Computed values

DFT-r2SCAN run on YCuAu [Cmcm] finished: absorption of a small sphere in water (400 to 700 nm) = 19 μm²/μm³, absorption of a small sphere in water (700 to 1350 nm) = 7.8 μm²/μm³